First-principles data

Compound  Symmetry  Functional  Result  measured
Sr3Ta2O7  I4/mmm  PBEsol  shear modulus μ 74 GPa; Young's modulus E 192 GPa  -
Ca$_3$(BO$_3$)As  P6$_3$/mmc, no. 194  diffusion Monte Carlo on cohesion (with LDA's fixed nodes, against r²SCAN)  cohesive energy correction ΔE$_{coh}$ from diffusion quantum Monte Carlo -0.16 eV per atom  -
Fe$_{15}$O$_{16}$  P-1, no. 2  r²SCAN+U  mass per unit volume 5.60 g/cm³; energy above the convex hull of competing phases 31 meV per atom  -
Hf$_6$Co$_{23}$  Fm-3m, no. 225  r2SCAN  maximum atomic magnetic moment μ$_{max}$ 2.15 μB; saturation magnetization 1.05 T; absolute spin polarisation at the Fermi level 29 %; magnetic energy difference ΔE = E$_{other}$ − E$_{FM}$ (lowest-energy other order) 53 meV per magnetic atom  saturation moment per atom 0.523 μB (Th6Mn23 type)
NaCuS2  Cccm  r2SCAN  shear modulus μ 25 GPa; Young's modulus E 63 GPa  -
ThFe$_4$Al$_8$  I4/mmm, no. 139  r2SCAN  mean atomic volume 15 Å^3/atom  -
Mg3SeS2  P-3m1  diffusion Monte Carlo on cohesion (with LDA's fixed nodes, against r²SCAN)  cohesive energy correction ΔE$_{coh}$ from diffusion quantum Monte Carlo -0.03 eV per atom  -
SrPd4Si  P6/mmm  r2SCAN  enthalpy of formation -0.7 eV per atom  -
Ba$_2$SrO$_3$  Immm, no. 71  r2SCAN  mean atomic volume 20 Å^3/atom  -
NiVO4  C2/m  r2SCAN  bulk modulus B$_0$ 145 GPa  -
AgInTeSe  I212121  r²SCAN+rVV10  mean atomic volume 30 Å^3/atom  -
Sr$_6$Co$_3$RuO$_{12}$  R32, no. 155  r²SCAN+U  mass per unit volume 5.85 g/cm³; energy above the convex hull of competing phases 33 meV per atom  -